Computed values

We ran PBEsol on r2SCAN+rVV10 geometries on a shorted FeCAP made of (001)-oriented Pca21 Hf$_{0.5}$Zr$_{0.5}$O$_{2}$ and W(110) electrodes (8 cation planes thick, ordered alloy, bcc W strained to fit the film, abrupt single-domain model, polarization counted from cubic fluorite, with Mo in place of all the outermost cations and 1 O added for each outermost cation at its top interface) (remark: not checked against measurements; sensitive to spin) and found that its ΔΦ$_{Bn}$ (mean of top and bottom interfaces, up minus down polarization) is -0.23 eV. We ran RPBE on r2SCAN+rVV10 geometries on a shorted capacitor of polar (Pca21) Hf0.5Zr0.5O2 (001) on Ti-ended TiN(111) and under Al(111) (8 cation planes thick, ordered alloy, rock-salt TiN and fcc Al strained to fit the film, abrupt single-domain model, polarization counted from cubic fluorite) (remark: not checked against measurements; the top electrode is strained by up to 6.9%; an electrode reconstructed) and found that its ΔΦ$_{Bn}$ (mean of top and bottom interfaces, up minus down polarization) is 0.52 eV and its energy difference between polarization states (up minus down) is -0.34 J/m2. We ran r2SCAN+rVV10 on (001)-oriented polar orthorhombic Hf$_{0.5}$Zr$_{0.5}$O$_{2}$ (space group Pca2_1) between short-circuited titanium-terminated TiN(111) electrodes (8 cation planes thick, ordered alloy, rock-salt TiN strained to fit the film, single domain, polarization counted from cubic fluorite, with Al in place of all the outermost cations and 1/2 O removed for each outermost cation at its top interface) (remark: not checked against measurements; an interface reacted) and found that its ΔΦ$_{Bn}$ (mean of top and bottom interfaces, up minus down polarization) is -0.23 eV, its energy difference between polarization states (up minus down) is -0.50 J/m2 and its bias V$_{TE}$ on the top electrode for degenerate ±P states (linear approximation) is 0.56 V. When a wurtzite Al$_{0.67}$Sc$_{0.33}$N(0001) film sandwiched between two W(110) electrodes under short-circuit boundary conditions (8 cation planes thick, ordered alloy with zigzag chains of the rarer cation, bcc W strained to fit the film, abrupt single-domain model, with 2/3 N added for each outermost cation at its top interface) is calculated with RPBE on r2SCAN+rVV10 geometries (remark: not checked against measurements; an electrode reconstructed), the ΔΦ$_{Bn}$ (mean of top and bottom interfaces, up minus down polarization) is -0.18 eV and the energy difference between polarization states (up minus down) is -1.44 J/m2. We ran PBEsol on r2SCAN+rVV10 geometries on a shorted FeCAP made of (111)-oriented Pca21 Hf$_{0.5}$Zr$_{0.5}$O$_{2}$ and Ru(0001) electrodes (6 cation planes thick, ordered alloy, hcp Ru strained to fit the film, abrupt single-domain model, polarization counted from cubic fluorite, with V in place of all the outermost cations and 1/2 O added for each outermost cation at its top interface) (remark: not checked against measurements; sensitive to spin) and found that its ΔΦ$_{Bn}$ (mean of top and bottom interfaces, up minus down polarization) is 0.19 eV. We ran RPBE on r2SCAN+rVV10 geometries on a wurtzite Al$_{0.67}$Sc$_{0.33}$N(0001) film sandwiched between two Pt(111) electrodes under short-circuit boundary conditions (8 cation planes thick, ordered alloy with zigzag chains of the rarer cation, fcc Pt strained to fit the film, abrupt single-domain model, with Mo in place of the metal of the electrode's first plane at its top interface) (remark: not checked against measurements; an electrode reconstructed) and found that its ΔΦ$_{Bn}$ (mean of top and bottom interfaces, up minus down polarization) is 0.10 eV and its energy difference between polarization states (up minus down) is 2.30 J/m2. We ran TASK on r2SCAN+rVV10 geometries on a slab of Pca2_1 Hf$_{0.5}$Zr$_{0.5}$O$_{2}$(111) in contact on both sides with the (111) surface of short-circuited iridium electrodes (6 cation planes thick, ordered alloy, fcc Ir strained to fit the film, abrupt single-domain model, polarization counted from cubic fluorite, with 1/2 O added for each outermost cation at its top interface) (remark: not checked against measurements) and found that its ΔΦ$_{Bn}$ (mean of top and bottom interfaces, up minus down polarization) is -0.21 eV. When a shorted FeCAP made of (001)-oriented Pca21 HfO$_{2}$ and W(110) electrodes (8 cation planes thick, bcc W strained to fit the film, abrupt single-domain model, polarization counted from cubic fluorite, with 1/2 H added for each outermost cation at its top interface) is calculated with PBEsol on r2SCAN+rVV10 geometries (remark: not checked against measurements), the ΔΦ$_{Bn}$ (mean of top and bottom interfaces, up minus down polarization) is -0.12 eV and the energy difference between polarization states (up minus down) is -0.11 J/m2. We ran RPBE on r2SCAN+rVV10 geometries on a shorted capacitor of polar (Pca21) Hf0.5Zr0.5O2 (111) between Pt(111) electrodes (6 cation planes thick, ordered alloy, fcc Pt strained to fit the film, abrupt single-domain model, polarization counted from cubic fluorite, with 1/2 H added for each outermost cation at its top interface) (remark: not checked against measurements; an electrode reconstructed) and found that its ΔΦ$_{Bn}$ (mean of top and bottom interfaces, up minus down polarization) is 0.06 eV and its energy difference between polarization states (up minus down) is 0.07 J/m2.